{"compound": "breaking of the Si-N bond of the SiN_x model cluster Si(NH2)2(OH)-NHSiH3 by the HF/H3O⁺ pair in water", "system": "3 further explicit waters, etchant at 1 mol/L, its parts already together, associative path", "method": "DLPNO-CCSD(T)/CBS//B3LYP-D4 plus ωB97M-V/SMD solvation", "remark": "this method missed its lab check", "G(reactant complex) − G(separated reactants) at 25 °C [kJ mol⁻¹]": -20.6, "relative Gibbs energy of TS1 (Si-F bond forming and H transfer, 25 °C, separated reactants taken as zero) [kJ mol⁻¹]": -12.4, "ΔG(INT1, adduct) at 25 °C relative to separated reactants [kJ mol⁻¹]": -54.4, "Gibbs free energy of the second intermediate (adduct) relative to the separated reactants at 25 °C [kJ mol⁻¹]": -117.6, "TS3 free energy referenced to the free reactants (Si-O bond making, 25 °C) [kJ mol⁻¹]": -90.4, "Gibbs energy ΔG at 25 °C of the third intermediate (an adduct) referenced to infinitely separated reactants [kJ mol⁻¹]": -100.2}
{"compound": "aqueous oxidation of the Si-Si bond of SiF-Si under the dimer of a nine-atom cage cut from Si(100) and capped with H (a cluster model of silicon) by peracetic acid", "system": "3 further explicit waters, etchant at 1 mol/L, multistep oxidation", "method": "ωB97M-V/SMD//B3LYP-D4", "remark": "this method missed its lab check", "G(reactant complex) − G(separated reactants) at 25 °C [kJ mol⁻¹]": 25.3, "relative Gibbs energy of TS1 (Si-O bond forming and H transfer, 25 °C, separated reactants taken as zero) [kJ mol⁻¹]": 64.3, "relative Gibbs energy of the intermediate adduct (25 °C, separated reactants taken as zero) [kJ mol⁻¹]": 61.4, "ΔG‡ of TS2 for Si–O formation with Si–Si cleavage, O–O cleavage and H transfer at 25 °C, measured from the separated reactants [kJ mol⁻¹]": 74.1, "G(product complex) − G(separated reactants) at 25 °C [kJ mol⁻¹]": -491.3}
{"compound": "cleavage of the Si–N bond in the silicon nitride model cluster Si(NH2)2(OH)-NHSiH3 by aqueous OH⁻ in the presence of N(CH3)4⁺", "system": "3 further explicit waters, etchant at 1 mol/L, its parts already together, associative path", "method": "r2SCAN-D4/SMD//B3LYP-D4", "remark": "this method missed its lab check", "G(reactant complex) − G(separated reactants) at 25 °C [kJ mol⁻¹]": -9.6, "relative Gibbs energy of TS1 (Si-O formation, 25 °C, separated reactants taken as zero) [kJ mol⁻¹]": 52.6, "ΔG(INT1, adduct) at 25 °C relative to separated reactants [kJ mol⁻¹]": 21.3, "ΔG‡(TS2, H transfer) measured from the separated reactants at 25 °C [kJ mol⁻¹]": 44.6, "Gibbs free energy of the second intermediate (adduct) relative to the separated reactants at 25 °C [kJ mol⁻¹]": 43.6, "relative Gibbs energy of TS3 (Si-N scission, 25 °C, separated reactants = 0) [kJ mol⁻¹]": 45.2}
{"compound": "In-N bond breaking by HF(aq) in InN modeled as an In(OH)2(H2O)-NH2 cluster", "system": "3 further explicit waters, etchant at 1 mol/L, a path on which the metal first binds the new group", "method": "ωB97M-V/C-PCM//B3LYP-D4", "remark": "this method missed its lab check; includes the metal's uptake of water; the metal may hold too few waters", "G(reactant complex) − G(separated reactants) at 25 °C [kJ mol⁻¹]": -37.1, "relative Gibbs energy of TS1 (In-F formation, 25 °C, separated reactants taken as zero) [kJ mol⁻¹]": -12.1, "relative Gibbs energy ΔG of the intermediate (bond uncleaved, incoming non-water group bound to the metal, 25 °C, separated reactants as zero) [kJ mol⁻¹]": -58.1, "Gibbs energy at 25 °C of the second transition state, where the indium–nitrogen bond breaks, referenced to infinitely separated reactants [kJ mol⁻¹]": -7.6, "G(product complex) − G(separated reactants) at 25 °C [kJ mol⁻¹]": -16.4}